{"formula": "manganese(II,III) oxide", "sg": "I41/amd, No. 141", "experiment": "bulk modulus 137 GPa (hausmannite, powder, isothermal, K' assumed 4, diamond anvil cell XRD)", "xc": "PBEsol, under hydrostatic pressure", "bulk modulus [GPa]": 129}